Calculated properties

[HSE06] Si vacancy with added 4 H near the interface of nitrided SiO2 on 4H-SiC(11-20), 2.2 Å into the 4H-SiC from interface 1 (remark: one site in one model): integrated spin density in charge state 0 = 0.00 Bohr magnetons
[HSE06] near-interfacial nitrogen vacancy in the Si3N4/Si(001) system, 0.5 Å into the Si from interface 2, at a site bonded to 3 Si (remark: one site in one model): integrated spin density in charge state -1 = 0.00 Bohr magnetons, d_min(Si–Si) across the vacancy, q = -1 = 2.35 Å
[HSE06] amorphous Al2O3/bixbyite In2O3(001) heterostructure containing a near-interface Cu_In center with extra H, 3.7 Å into the bixbyite In2O3 from interface 1 (remark: one site in one model): integrated spin density in charge state -1 = 0.00 Bohr magnetons
[HSE06] defect complex of an oxygen vacancy and an added nitrogen atom near the a-SiO2/a-InGaZnO4 heterointerface, 0.8 Å into the amorphous InGaZnO4 from interface 1 (remark: one site in one model): integrated spin density in charge state -1 = 0.00 Bohr magnetons, minimum bond length at the N atom (N–Si bond), charge state -1 = 1.691 Å, atomic charge of N in the intrinsic atomic orbital basis, charge state -1 = -1.08 e
[HSE06] V_O defect in the interface region of a-Al2O3 on a-InGaZn4O7, 0.4 Å into the amorphous Al2O3 from interface 2, at a site bonded to 2 Al + 1 In (remark: one site in one model): integrated spin density in charge state 0 = 0.00 Bohr magnetons, smallest Al-In spacing across the vacancy for defect charge 0 = 2.84 Å
[HSE06] V_O defect in the interface region of a-HfO2 on a-In3GaZn2O8, 0.1 Å into the amorphous HfO2 from interface 2, at a site bonded to 2 Hf + 1 Zn (remark: one site in one model): integrated spin density in charge state +2 = 0.00 Bohr magnetons, smallest Zn-Hf spacing across the vacancy for defect charge +2 = 3.70 Å
[HSE06] a Ga vacancy near the interface of Al2O3 on GaN(0001), 3.4 Å into the GaN from interface 1, the Ga face, (0001), of GaN against Al2O3, at a site bonded to 4 N (remark: one site in one model): integrated spin density in charge state 0 = 3 Bohr magnetons, d_min(N–N) across the vacancy, q = 0 = 3.45 Å, largest Hirshfeld-projected spin on any one atom, an N atom, charge state 0 = 0.74 Bohr magnetons
[r2SCAN+rVV10] one Se atom on free-standing monolayer h-BN with a single N vacancy, the relaxed defect's two sides differ, and one is called the upper, at the transition state for passing through: total spin magnetic moment = 1 Bohr magnetons